With DFT-r2SCAN, we obtain for NiCu2Al3 (Cmmm, No. 65) a nickel 3d occupation number per atom of 9.0, an occupied Ni 3d band center relative to the Fermi level of -2.75 eV, a copper 3d occupation number per atom of 9.7, an occupied Cu 3d band center relative to the Fermi level of -4.33 eV, an aluminum 3p occupation number per atom of 2.5 and an occupied Al 3p band center relative to the Fermi level of -4.80 eV.
With DFT-r2SCAN, we obtain for Ni2CoSb (P4/mmm, No. 123) a nickel 3d occupation number per atom of 8.9, an occupied Ni 3d band center relative to the Fermi level of -2.14 eV, a cobalt 3d occupation number per atom of 7.9, an occupied Co 3d band center relative to the Fermi level of -2.01 eV, an antimony 5s occupation number per atom of 1.6 and an occupied Sb 5s band center relative to the Fermi level of -10.91 eV.
With DFT-r2SCAN, we obtain for thallium tetrafluoroaluminate (TlAlF4) (C2/c, No. 15) a thallium 6s occupation number per atom of 1.8, an occupied Tl 6s band center relative to the valence band maximum of -1.61 eV, a thallium 6p occupation number per atom of 0.5, an occupied Tl 6p band center relative to the valence band maximum of -3.13 eV, an aluminum 3p occupation number per atom of 0.5 and an occupied Al 3p band center relative to the valence band maximum of -4.72 eV.
Calculations on NaCd2GaTe4 (I-42m, No. 121) with r²SCAN+rVV10 yield a cadmium 4d occupation number per atom of 10, an occupied Cd 4d band center relative to the valence band maximum of -8.27 eV, a gallium 4s occupation number per atom of 1.1, an occupied Ga 4s band center relative to the valence band maximum of -6.97 eV, a gallium 4p occupation number per atom of 1.9 and a tellurium 5s occupation number per atom of 1.8.